DFT results

Sc2Cu2Al2InSn [Cmmm], +2.25% biaxial strain in the (100) plane by r2SCAN+SOC -> near-Fermi-level density of states (DOS, window half-width ≈ 0.2 eV) 0.416 states/eV per atom
Rh [Fm-3m] by AM05 -> near-Fermi-level density of states (DOS, window half-width ≈ 0.2 eV) 1.279 states/eV per atom, Fermi velocity averaged over the Fermi surface 6.222 10⁵ m/s
HfPt2S2Se4 [P3m1], at 0.5 GPa by rev-vdW-DF2 -> near-Fermi-level density of states (DOS, window half-width ≈ 0.2 eV) 0.097 states/eV per atom
NiCo3Al4 [P4/mmm] by SCAN -> near-Fermi-level density of states (DOS, window half-width ≈ 0.2 eV) 0.541 states/eV per atom
BaYAs [I4/mmm] by LAK -> near-Fermi-level density of states (DOS, window half-width ≈ 0.2 eV) 1.141 states/eV per atom
Ba2CoAuN [P4/mmm], +1% biaxial strain in the (001) plane by rSCAN -> near-Fermi-level density of states (DOS, window half-width ≈ 0.2 eV) 0.459 states/eV per atom
Rb2CuNiCl6 [P-3m1], +2% biaxial strain in the (0001) plane, other dimensions held by PBEsol (remark: doubtful: the average over energy may be far from the value at the Fermi level itself, and can even change the other way) -> near-Fermi-level density of states (DOS, window half-width ≈ 0.2 eV) 0.792 states/eV per atom
Ru2NiAl [Fm-3m], -0.5% biaxial strain in the (001) plane by PBEsol -> near-Fermi-level density of states (DOS, window half-width ≈ 0.2 eV) 1.130 states/eV per atom, Fermi velocity averaged over the Fermi surface 2.778 10⁵ m/s, ΔE vs. the undeformed cell 0.446 meV/atom, average of the two in-plane principal stresses (tension taken as positive) -1.069 GPa
VS2 [R3m] by TASK -> near-Fermi-level density of states (DOS, window half-width ≈ 0.2 eV) 0.825 states/eV per atom
CuIn3 [P63/mmc] by LDA -> near-Fermi-level density of states (DOS, window half-width ≈ 0.2 eV) 0.403 states/eV per atom
Hf2W [C2/m] by LDA -> near-Fermi-level density of states (DOS, window half-width ≈ 0.2 eV) 0.930 states/eV per atom
Ta8Sn [I4/mmm] by PBEsol -> near-Fermi-level density of states (DOS, window half-width ≈ 0.2 eV) 1.025 states/eV per atom
V4CoNi4 [I4/mmm] by vdW-DF-cx -> near-Fermi-level density of states (DOS, window half-width ≈ 0.2 eV) 1.377 states/eV per atom
WPt4 [I4/m], +2.4% biaxial strain in the (110) plane, other dimensions held by r2SCAN -> near-Fermi-level density of states (DOS, window half-width ≈ 0.2 eV) 0.858 states/eV per atom, ΔE vs. the undeformed cell 33.69 meV/atom, average of the two in-plane principal stresses (tension taken as positive) 13.72 GPa
SnBiTe3 [P21/m] by HSE06 (remark: doubtful) -> near-Fermi-level density of states (DOS, window half-width ≈ 0.2 eV) 0.424 states/eV per atom
V5Ir [Cmmm], +3% biaxial strain in the (100) plane by r2SCAN -> near-Fermi-level density of states (DOS, window half-width ≈ 0.2 eV) 0.823 states/eV per atom, average of the two in-plane principal stresses (tension taken as positive) 7.462 GPa
Mo3Ag [Pm-3n] by M06-SX -> near-Fermi-level density of states (DOS, window half-width ≈ 0.2 eV) 0.475 states/eV per atom
Y2PtZn [P4/mmm], on the lattice of Y2NiZn by r2SCAN -> near-Fermi-level density of states (DOS, window half-width ≈ 0.2 eV) 0.526 states/eV per atom, Fermi velocity averaged over the Fermi surface 4.938 10⁵ m/s, isotropic shear modulus μ (Hill approximation) 45.15 GPa, Young's modulus (Voigt–Reuss–Hill average) 118.3 GPa, elastic constant C11 163.7 GPa, elastic constant C12 84.08 GPa
TiSnS2Se2 [C2/m], +1.6% biaxial strain in the (100) plane by HSE06 -> near-Fermi-level density of states (DOS, window half-width ≈ 0.2 eV) 0.111 states/eV per atom
AlVSe4 [P2/m], on the lattice of AlTaSe4 by optB88-vdW -> near-Fermi-level density of states (DOS, window half-width ≈ 0.2 eV) 0.550 states/eV per atom, spin polarization around the Fermi energy 50.27 %, largest on-site spin moment 0.698 μB
Hg2SnS2Te [I4/mmm], at 1.5 GPa by r2SCAN -> near-Fermi-level density of states (DOS, window half-width ≈ 0.2 eV) 0.257 states/eV per atom
V6NiPd [Pm-3] by OFR2 -> near-Fermi-level density of states (DOS, window half-width ≈ 0.2 eV) 1.478 states/eV per atom
Lu2AuCu [Pmc21] by HSEsol -> near-Fermi-level density of states (DOS, window half-width ≈ 0.2 eV) 0.554 states/eV per atom
Ti2CrMo [P4/mmm] by r2SCAN -> near-Fermi-level density of states (DOS, window half-width ≈ 0.2 eV) 0.907 states/eV per atom, Fermi velocity averaged over the Fermi surface 3.723 10⁵ m/s, spin polarization around the Fermi energy -16.12 %, largest on-site spin moment 2.824 μB
SrMgZn2Ga2 [P-3m1], on the lattice of SrMgAg2Ga2 by HSE06 -> near-Fermi-level density of states (DOS, window half-width ≈ 0.2 eV) 0.310 states/eV per atom
Hf6CuTe2 [P-62m] by r2SCAN+SOC -> near-Fermi-level density of states (DOS, window half-width ≈ 0.2 eV) 0.439 states/eV per atom
CoNi3 [P4/nmm] by r2SCAN -> near-Fermi-level density of states (DOS, window half-width ≈ 0.2 eV) 1.087 states/eV per atom, spin polarization around the Fermi energy -72.37 %, isotropic shear modulus μ (Hill approximation) 108.9 GPa, Young's modulus (Voigt–Reuss–Hill average) 280.1 GPa, elastic constant C11 399.6 GPa, elastic constant C12 89.77 GPa
Zr3SnSi [Cmmm] by PBEsol -> near-Fermi-level density of states (DOS, window half-width ≈ 0.2 eV) 0.791 states/eV per atom
TiIrCu4 [F-43m], -1.2% biaxial strain in the (001) plane by PBEsol -> near-Fermi-level density of states (DOS, window half-width ≈ 0.2 eV) 0.772 states/eV per atom, ΔE vs. the undeformed cell 3.914 meV/atom, average of the two in-plane principal stresses (tension taken as positive) -4.382 GPa
Zr5Te4 [I4/m], +3% uniaxial strain along [100], other dimensions held by r2SCAN -> near-Fermi-level density of states (DOS, window half-width ≈ 0.2 eV) 0.628 states/eV per atom, ΔE vs. the undeformed cell 7.187 meV/atom, uniaxial tensile stress (negative in compression) 2.903 GPa
Ta2ZrTiSi4 [Pm] by PBEsol -> near-Fermi-level density of states (DOS, window half-width ≈ 0.2 eV) 0.477 states/eV per atom
Fe3Al2Ge [P-3m1], on the lattice of Fe3Al2Si by r2SCAN-L -> near-Fermi-level density of states (DOS, window half-width ≈ 0.2 eV) 0.827 states/eV per atom, spin polarization around the Fermi energy -56.78 %, largest on-site spin moment 0.417 μB